First-principles data

Task: estimate the BEEF-vdW result for WNbPt2 (space group Cmmm).
Answer: average volume per atom 16.1 Å³/atom

Task: estimate the r2SCANh result for In5Ga3Te4Se4 (space group P3m1) (remark: doubtful: the cell may not be fully relaxed).
Answer: calculated VBM–CBM gap 0.79 eV